Simulation summary

Formula & Symmetry & System & Functional & Remark & Result \\
\hline
In$_3$AlP$_3$Sb & #6 & As substituting for Sb (As$_{Sb}$), site fraction 1/4 & HSE06 & - & theoretical widest gap near the Fermi level 0.852 eV; theoretical gap between filled and empty levels 0.852 eV \\
ScAgSn & P-6m2 & (11-20) surface, 9.3 Å film & vdW-DF & doubtful: it includes the strain energy of another functional's geometry & surface energy 0.9 J/m² \\